Within DD-r2SCAN, Cd at the Ga position complexed with Zn at the Ga position (Cd_Ga–Zn_Ga) in gallium mononitride (total spin moment of 2 μB in the 0 charge state and 1 μB in the -1 charge state) (remark: such values missed their lab check) is found to have an effective phonon energy at charge 0, 0/-1 configuration coordinate of 28 meV, a relaxation energy in charge state -1, from the equilibrium geometry of charge state 0 of 0.47 eV, a HR factor, q = -1, starting at the q = 0 geometry of 11, an effective phonon energy at charge -1, 0/-1 configuration coordinate of 36 meV and a luminescence band width at 0 K for capture of an electron by the defect with charge 0 of 0.38 eV.
Within HSE06 hybrid DFT, F at an interstitial site (F_i) in bixbyite diindium trioxide (total spin moment of 1 μB in the 0 charge state and 0 μB in the -1 charge state) (remark: one vibration describes it poorly; such values missed their lab check) is found to have an effective phonon energy at charge 0, 0/-1 configuration coordinate of 20 meV, a HR factor, q = -1, starting at the q = 0 geometry of 59 and an effective phonon energy at charge -1, 0/-1 configuration coordinate of 27 meV.
Within DD-r2SCAN, N on a lattice site complexed with Zn on a lattice site (N_Si–Zn_Si) in elemental silicon (total spin moment of 1 μB in the 0 charge state and 0 μB in the -1 charge state) (remark: such values missed their lab check) is found to have an effective phonon energy at charge 0, 0/-1 configuration coordinate of 11 meV, a relaxation energy in charge state -1, from the equilibrium geometry of charge state 0 of 0.17 eV, a HR factor, q = -1, starting at the q = 0 geometry of 12, an effective phonon energy at charge -1, 0/-1 configuration coordinate of 14 meV and a luminescence band width at 0 K for capture of an electron by the defect with charge 0 of 0.13 eV.
Within r2SCAN meta-GGA, Sn at the Ga position complexed with a vacant Zn site (Sn_Ga–Va_Zn) in indium gallium zinc oxide (P2/m) (ordered cations, spin moment of 1 μB in the +2 charge state and 0 μB in the +1 charge state) (remark: one charge is never the lowest (negative U); such values missed their lab check) is found to have an effective phonon energy at charge +2, +2/+1 configuration coordinate of 25 meV, a relaxation energy in charge state +1, from the equilibrium geometry of charge state +2 of 1.33 eV, a HR factor, q = +1, starting at the q = +2 geometry of 42 and an effective phonon energy at charge +1, +2/+1 configuration coordinate of 28 meV.